DFT results

[DFT-r2SCAN] reduced-density amorphous InGaZnO4 (ρ = 5.53 g cm⁻³), O atom (neighbours Ga at 1.85 Å (which has 4 O), Zn at 1.86 Å (2 O), Ga at 1.87 Å (4 O); 3.16 Å from the defect) at an O vacancy (charge +1; the missing O was bonded to 2 Ga and 2 Zn; nearest metals Zn at 1.8 Å, Ga at 2.1 Å, Ga at 2.4 Å, Zn at 2.6 Å and Ga at 3.1 Å) (remark: not checked against measurements; a learned potential made the glass; this form is never the stable one in HSE06): isotropic ¹⁷O hyperfine coupling = -71.0 MHz, principal ¹⁷O hyperfine value (smallest in size) = -52.0 MHz, principal ¹⁷O hyperfine value (middle in size) = -52.0 MHz, principal ¹⁷O hyperfine value (largest in size) = -110 MHz